Calculated properties

At the r2SCAN+rVV10 level, the etch step (*Si)2(*SiH)SiH + NF2(g) → (*Si)2(*SiH)Si• + NHF2(g) (NF2• taking H) on dimerized Si(100)-(2×1) with one terminal Si-H bond per dimer atom (1.18 nm² cell) shows a zero-point energy correction to the barrier relative to the adsorbed reactant of -0.05 eV, a zero-point energy correction to the TS energy with respect to the isolated reactants of -0.04 eV, a ZPE correction to E_ads (before reaction) of 0.01 eV and a zero-point correction ΔE_ZPE to the energy of reaction from isolated reactants to isolated products of 0.15 eV.